Computed values

P_Si at the a-Ti$_{0.50}$Si$_{0.50}$/Si interface (wide sample 4, layer 1, site 6, nearest neighbors: 4 Ti, 3 Si) by r²SCAN (VASP, relaxed) -> bulk-to-site segregation energy -0.82 eV, Φ$_{Bn}$ shift 0.008 eV, change in volume relative to the undoped structure 0.725 Å³